DFT results

FeZnPb$_{2}$O$_{6}$ (R3), uniaxial strain ε = +3% along [0001] / HSE06 / magnetic moment 0.2 μB/atom
Ti$_{4}$CoCu (P4/mmm) / PBEsol / magnetic moment 0.0 μB/atom